Calculated properties

1. amorphous InGaZnO4 (cooled at 3 K/ps), O atom (bonded to 2 In and 1 Zn at 1.89 to 2.04 Å), defect-free, quenched sample 1: r2SCAN meta-GGA (remark: such values missed their lab check; a learned potential made the glass) ¹⁷O quadrupolar coupling constant C_Q 5.73 MHz, asymmetry parameter η of the electric field gradient tensor 0.32